Simulation summary

[r2SCAN+rVV10] bare (110) face of RuAl, surface Ru atom (bonded to 6 Al and 4 Ru, and to C of the adsorbate; 0.1 Å above the adsorbate-free surface's top heavy atom) beside intact adsorbed NiCp2, adsorption density 1.00 nm⁻² (remark: partly dissociated, with a bond stretched by over 18%): shortest Ru-Al bond distance = 2.54 Å, d_max(Ru–Al) = 2.66 Å, shortest Ru-Ru bond distance = 2.84 Å, length of the longest ruthenium–ruthenium bond = 3.07 Å, ruthenium–carbon bond distance to the adsorbate = 2.23 Å